crystal, space group, method, remark, calculated band gap [eV]
NaAgTe, F-43m, HSEsol, -, 1.33
TmMg9, P4/m, r²SCAN, 4f levels left out, 0.00